{"compound": "NbC", "space_group": "Fm-3m", "system": "interstitial Cl, most stable site, Cl takes a site of C and pushes that atom out, Cl next to 6 Nb and 6 C, host C displaced off the lattice sites", "method": "DFT (r2SCAN)", "shortest Cl-Nb interatomic distance [Å]": 2.45, "shortest Cl-C interatomic distance [Å]": 2.52, "distance from Cl to the nearest ideal C lattice site (vacant) [Å]": 0.22}